According to DFT-PBEsol, V2CrB6 (space group P6/mmm) has a formation energy per atom of -0.7 eV atom⁻¹.
At the DFT-r2SCAN level, the (11-20) face of YScAu2Ga2 (space group P-3m1) (thickness t = 4.4 Å) shows a surface formation energy of 1.4 J/m^2.
At the DFT (LDA) level, neutral Nb_Te (site 4 of 8) in NbW2MoTe8 (space group P3m1) (36-site supercell, all Δμ = 0 relative to the elemental phases) (remark: doubtful: it includes the strain energy of another functional's geometry) shows a formation energy of 3.0 eV.
At the DFT-HSE06 level, P_Sn in Nb2FePtSn2 (space group Fdd2) (1-in-8 replacement) shows a substitution energy E_sub of 0.3 eV.
According to DFT-r2SCAN, KLaGeS4 (space group P2_1) has a unit-cell edge length a of 6.720 Å, a lattice constant b of 6.781 Å and a length of lattice vector c of 8.723 Å.
According to DFT-PBEsol, TaMn2Ga (space group P4/mmm) has a DOS near EF (about ±0.4 eV) of 0.705 states/eV per atom, a spin polarisation of the electronic states near the Fermi level of -59.24 % and a maximum site-projected spin moment of 1.240 Bohr magnetons.
According to BLYP, TaMo3Ir8Co4 (space group Cm) (remark: doubtful: it includes the strain energy of another functional's geometry) has an enthalpy of mixing ΔH_mix from the Ama2 end members TaIr2Co and MoIr2Co of -4.164 meV/atom.
According to DFT-HSE06, the (010) face of ZrTe2 (zirconium ditelluride) (space group C2/m) (thickness t = 7.7 Å) has a calculated bandgap of 0.0 eV.
According to DFT-PBEsol, Sc4RuCu2Ga (space group R-3m) has a DOS near EF (about ±0.2 eV) of 0.567 states/eV per atom, a G_VRH of 49.96 GPa, a Hill-averaged Young's modulus of 129.8 GPa, a second-order elastic constant C11 of 179.2 GPa, a second-order elastic constant C12 of 81.80 GPa and a second-order elastic constant C13 of 61.80 GPa.
At the BEEF-vdW level, neutral Vac_Pb in PbOsO3 (space group I4_1/amd) (40-site supercell, all Δμ = 0 relative to the elemental phases) (remark: doubtful: it includes the strain energy of another functional's geometry) shows a formation energy of 0.7 eV.
At the DFT-r2SCAN level, the (100) face of PtAg2 (space group P2/m) (thickness t = 6.9 Å) shows a calculated bandgap of 0.0 eV.
At the DFT-PBEsol level, WMoGe2Si2 (space group Amm2) shows a volume per atom of 14 Å^3/atom.
At the HISS level, Cd2GeSe4 (space group I-42m) shows a calculated min. direct gap of 2.745 eV.
At the DFT (LDA) level, neutral Vac_Sn (next to 5 Sb and 1 Te) in Sn4Sb3Te (space group Cmmm) (32-site supercell, all Δμ = 0 relative to the elemental phases) shows a formation energy of 1.1 eV.
According to BEEF-vdW, Hg4Sn2SiGeAs8 (space group Amm2) (remark: doubtful: it includes the strain energy of another functional's geometry) has an enthalpy of mixing ΔH_mix from the I-42m end members Hg2SnSiAs4 and Hg2SnGeAs4 of 1.137 meV/atom.
At the HISS+SOC level, the (001) face of CaAuIn2 (space group Cmcm) (thickness t = 11.3 Å) (remark: doubtful: it includes the strain energy of another functional's geometry) shows a surface formation energy of 1.1 J/m^2.